Calculated properties

Q: What does HSE give for Bi2Sn2O7 (C2/m)?
A: The enthalpy of formation is -1.27 eV per atom.

Task: estimate the HSE result for Hf3Zn2In (P4/mmm).
Answer: enthalpy of formation -0.16 eV per atom